Calculated properties

[HSE06] YScO3 (Pnma), Lu substituting for Sc, 1 in 8: calculated width of the largest electronic gap close to E_F = 6.280 eV, calculated E_gap (HOMO-LUMO) = 6.280 eV [experimental value: YScO3 (amorphous): band gap 6.0 eV (film)]